Calculated properties

Within DFT (r2SCAN), C_O with added H near the a-HfO$_{2}$/a-InGaZnO$_{4}$ interface (depth in a-InGaZnO$_{4}$ = 1.0 Å, relative to interface 2) (remark: one site in one model; the passivant doesn't stay bonded at the defect; this method missed its lab check) is found to have a bond length O-H (q = +7) of 0.975 Å, a harmonic wavenumber of the O-H stretching vibration for charge state +7 of 3559 1/cm, an O-H stretch wavenumber with anharmonic correction, charge +7 of 3334 1/cm, a harmonic O-D stretching-mode wavenumber in the +7 charge state of 2591 1/cm and an anharmonic O-D stretch wavenumber at charge state +7 of 2472 1/cm.
Within DFT (r2SCAN), a Si vacancy with added 3 H near the interface of SiO2 on the polar faces of 4H-SiC (0.7 Å into the 4H-SiC from its (0001) silicon-face interface with SiO$_{2}$ (interface 1)) (remark: one site in one model; this method missed its lab check) is found to have a bond length O-H (q = 0) of 0.962 Å, a harmonic wavenumber of the O-H stretching vibration for charge state 0 of 3806 1/cm, an O-H stretch wavenumber with anharmonic correction, charge 0 of 3634 1/cm, a harmonic O-D stretching-mode wavenumber in the 0 charge state of 2771 1/cm and an anharmonic O-D stretch wavenumber at charge state 0 of 2679 1/cm.
Within DFT (r2SCAN), C on O's site with added H near the interface of amorphous HfO2 on amorphous InGa3Zn2O8 (0.1 Å into the amorphous HfO2 from interface 1) (remark: one site in one model; the passivant doesn't stay bonded at the defect; this method missed its lab check) is found to have a bond length O-H (q = +7) of 0.982 Å, a harmonic wavenumber of the O-H stretching vibration for charge state +7 of 3361 1/cm, an O-H stretch wavenumber with anharmonic correction, charge +7 of 3057 1/cm, a harmonic O-D stretching-mode wavenumber in the +7 charge state of 2447 1/cm and an anharmonic O-D stretch wavenumber at charge state +7 of 2288 1/cm.